Calculated properties

Formula; Space group; Method; Theoretical minimum vertical gap between the valence and conduction bands [eV]
Ga2Sb2Te5; R3m; r²SCAN+rVV10; 0.52